Crystal  Space group  Method  Result
Mn₂Tb  Cmcm, no. 63  r²SCAN  ħω_p 2.32 eV; rms band velocity at the Fermi level 2.21 ×10⁵ m/s; ρ_0 × λ 21.8 ×10⁻¹⁶ Ω m²; lowest plasma frequency ω_p 1.86 eV; max. plasma freq. 2.89 eV; product of resistivity and electron mean free path along the most favourable axis 14.8 ×10⁻¹⁶ Ω m²
Mn₂O₁₂P₃  R3̄, no. 148  r2SCAN+U  ħω_p 0.45 eV; rms band velocity at the Fermi level 0.44 ×10⁵ m/s; ρ_0 × λ 118 ×10⁻¹⁶ Ω m²; lowest plasma frequency ω_p 0.39 eV; max. plasma freq. 0.54 eV; product of resistivity and electron mean free path along the most favourable axis 83.3 ×10⁻¹⁶ Ω m²
Br₂CeEuO₂  P4mm, no. 99  r2SCAN+rVV10  ħω_p 0.23 eV; rms band velocity at the Fermi level 0.17 ×10⁵ m/s; ρ_0 × λ 179 ×10⁻¹⁶ Ω m²; lowest plasma frequency ω_p 0.03 eV; max. plasma freq. 0.29 eV; product of resistivity and electron mean free path along the most favourable axis 121 ×10⁻¹⁶ Ω m²
B₂Ta₂V  P4/mbm, no. 127  r²SCAN  ħω_p 4.26 eV; rms band velocity at the Fermi level 5.24 ×10⁵ m/s; ρ_0 × λ 15.2 ×10⁻¹⁶ Ω m²; lowest plasma frequency ω_p 4.03 eV; max. plasma freq. 4.69 eV; product of resistivity and electron mean free path along the most favourable axis 12.9 ×10⁻¹⁶ Ω m²
Cl₆Cu₂HgNa  C2/c, no. 15  r2SCAN+U+rVV10  ħω_p 0.53 eV; rms band velocity at the Fermi level 1.09 ×10⁵ m/s; ρ_0 × λ 210 ×10⁻¹⁶ Ω m²; lowest plasma frequency ω_p 0.14 eV; max. plasma freq. 0.88 eV; product of resistivity and electron mean free path along the most favourable axis 78.7 ×10⁻¹⁶ Ω m²
ZrFeAl4  Pmma  r²SCAN  ħω_p 2.39 eV; rms band velocity at the Fermi level 3.12 ×10⁵ m/s; ρ_0 × λ 29.3 ×10⁻¹⁶ Ω m²; lowest plasma frequency ω_p 1.69 eV; max. plasma freq. 2.76 eV; product of resistivity and electron mean free path along the most favourable axis 23.4 ×10⁻¹⁶ Ω m²
MnPdTe₂  R3m, no. 160  r2SCAN+rVV10  ħω_p 3.47 eV; rms band velocity at the Fermi level 5.40 ×10⁵ m/s; ρ_0 × λ 22.8 ×10⁻¹⁶ Ω m²; lowest plasma frequency ω_p 2.37 eV; max. plasma freq. 3.90 eV; product of resistivity and electron mean free path along the most favourable axis 18.0 ×10⁻¹⁶ Ω m²
SrCa7Mn6Ti2O22  P1  r2SCAN+U  ħω_p 1.47 eV; rms band velocity at the Fermi level 4.63 ×10⁵ m/s; ρ_0 × λ 111 ×10⁻¹⁶ Ω m²; lowest plasma frequency ω_p 1.25 eV; max. plasma freq. 1.76 eV; product of resistivity and electron mean free path along the most favourable axis 86.0 ×10⁻¹⁶ Ω m²
Au₂NOSc₆  Fm3̄m, no. 225  r²SCAN  ħω_p 2.26 eV; rms band velocity at the Fermi level 1.90 ×10⁵ m/s; ρ_0 × λ 20.7 ×10⁻¹⁶ Ω m²
Pt₂RhTa  P4/mmm, no. 123  r²SCAN  ħω_p 2.73 eV; rms band velocity at the Fermi level 4.91 ×10⁵ m/s; ρ_0 × λ 38.0 ×10⁻¹⁶ Ω m²; lowest plasma frequency ω_p 2.53 eV; max. plasma freq. 3.10 eV; product of resistivity and electron mean free path along the most favourable axis 31.1 ×10⁻¹⁶ Ω m²
Ag₆F₁₂Ir  R3̄, no. 148  r²SCAN  ħω_p 0.58 eV; rms band velocity at the Fermi level 0.73 ×10⁵ m/s; ρ_0 × λ 114 ×10⁻¹⁶ Ω m²; lowest plasma frequency ω_p 0.49 eV; max. plasma freq. 0.62 eV; product of resistivity and electron mean free path along the most favourable axis 101 ×10⁻¹⁶ Ω m²
In₈PdSr₂  P4/mmm, no. 123  r²SCAN  ħω_p 4.96 eV; rms band velocity at the Fermi level 7.66 ×10⁵ m/s; ρ_0 × λ 16.7 ×10⁻¹⁶ Ω m²; lowest plasma frequency ω_p 4.07 eV; max. plasma freq. 5.34 eV; product of resistivity and electron mean free path along the most favourable axis 15.0 ×10⁻¹⁶ Ω m²